First-principles data

* (010)-oriented WVTaSi₆ surface [Fmm2], 15.8 Å film: WC vacuum work function 4.22 eV
* Y4ScSb5, (100) film, about 14 Å thick ({310} on the underlying cubic axes), with La for the outermost Y: DFT (r2SCAN) vacuum work function 3.56 eV
* (101)-oriented L10 IrV surface [P4/mmm], 8.7 Å film: DFT (LDA) vacuum work function 4.38 eV
* Y5GaAl4 [P4/mmm], (110) surface, 10.1 Å film: DFT (PBEsol) vacuum work function 3.35 eV
* (112̄0)-oriented Al₂Sc surface [P6/mmm], 6.7 Å film: DFT (LDA) vacuum work function 4.09 eV
* (0001)-oriented Pd₆Y₂B surface [R3̄m], 13.9 Å film: HSE12s vacuum work function 4.29 eV
* (100)-oriented Ga₅Co₂La surface [Immm], 4.0 Å film: DFT (LDA) vacuum work function 4.00 eV
* CaRh2B2 [Fddd], (010) surface, 9.2 Å film: DFT (LDA) vacuum work function 4.50 eV
* (100)-oriented Cu₄Mg₂Ca surface [I4/mmm], 16.4 Å film: DFT (r2SCAN) vacuum work function 4.08 eV
* (100)-oriented Au₂Sr₂Sb surface [Immm], 11.4 Å film: mBEEF vacuum work function 3.23 eV
* Al₁₂Cr, (001)-oriented film, about 8 Å thick, with Si for the outermost Al: hybrid DFT (HSE06) vacuum work function 4.37 eV
* InScSr, (100)-oriented film, about 7 Å thick (on the ordered crystal's own axes), with Mg for the outermost In: DFT (LDA) vacuum work function 3.13 eV